Calculated properties

We ran vdW-DF3-opt1 on silver incorporated on the lead sublattice (11-fold site) in Ba3Pb5 (Cmcm, No. 63) (1 of 20 replaced) (remark: doubtful: it includes the strain energy of another functional's geometry) and found that its substitution energy E_sub is 0.9 eV.
When vanadium incorporated on the titanium sublattice (next to 5 C and 1 N) in TiHfCN (P4mm, No. 99) (1 of 12 replaced) is calculated with DFT-r2SCAN, the substitution energy E_sub is 1.4 eV.
We ran SevenNet-l3i5+D3(BJ) (machine-learned potential) on gallium incorporated on the platinum sublattice (next to 6 S) in Sn2Pt2S5Se3 (P3m1, No. 156) (1 of 6 replaced) and found that its substitution energy E_sub is -0.3 eV.
When indium incorporated on the germanium sublattice in Sr2Pt3Al4Ge (P-4m2, No. 115) (1 of 4 replaced) is calculated with DFT-HSE06 (remark: doubtful), the substitution energy E_sub is 0.3 eV.
We ran DFT-r2SCAN on Zn substituting for Ga (site 3 of 3) in Ga3Al3P4As2 (Cm) (1 in 9) and found that its substitution energy E_sub is 1.0 eV.
We ran PBEsol+D3(BJ) on antimony incorporated on the germanium sublattice in Ba4GeTeI2 (P2/m, No. 10) (1 of 4 replaced) (remark: doubtful: it includes the strain energy of another functional's geometry) and found that its substitution energy E_sub is -1.1 eV.
When vanadium incorporated on the iridium sublattice in IrO2 (P42/mnm, No. 136) (1 of 8 replaced) is calculated with DFT-r2SCAN (remark: doubtful), the substitution energy E_sub is -5.0 eV.
When Bi substituting for Ge (site 1 of 5) in Sn4Si4C3Ge5 (P1) (1 in 10) is calculated with AM05 (remark: doubtful: it includes the strain energy of another functional's geometry), the substitution energy E_sub is 1.5 eV.
When Ti substituting for Sn (site 1 of 2) in SnS2 (R-3m) (1 in 12) is calculated with rev-vdW-DF2 (remark: doubtful: it includes the strain energy of another functional's geometry), the substitution energy E_sub is -2.0 eV.
We ran rev-vdW-DF2 on boron incorporated on the gallium sublattice in In3GaAl2N6 (R3, No. 146) (1 of 4 replaced) (remark: doubtful: it includes the strain energy of another functional's geometry) and found that its substitution energy E_sub is 1.5 eV.
When H substituting for O (site 1 of 3) in UO3 (P212121) (1 in 24) is calculated with GAM (remark: doubtful: it includes the strain energy of another functional's geometry), the substitution energy E_sub is 3.1 eV.
When Ta substituting for Zr (site 4 of 6) in Zr10IrSb5 (C2) (1 in 20) is calculated with PET-MAD-S 1.6 (machine-learned potential), the substitution energy E_sub is 1.3 eV.
We ran DFT-PBEsol on ruthenium incorporated on the iridium sublattice in Ba2Ir3O9 (I23, No. 197) (1 of 6 replaced) and found that its substitution energy E_sub is -0.7 eV.
We ran PET-OMat-S (machine-learned potential) on palladium incorporated on the gold sublattice (next to 2 In, 4 Mg and 3 Y) in Mg2Y3Au3In (Cm, No. 8) (1 of 9 replaced) and found that its substitution energy E_sub is 0.0 eV.
We ran DFT-PBEsol on copper incorporated on the nickel sublattice in FeNiAs (P-62m, No. 189) (1 of 9 replaced) (remark: not the ground state) and found that its substitution energy E_sub is 0.9 eV.
When platinum incorporated on the gold sublattice in AuNiSb (F-43m, No. 216) (1 of 8 replaced) is calculated with DFT-r2SCAN, the substitution energy E_sub is -0.3 eV.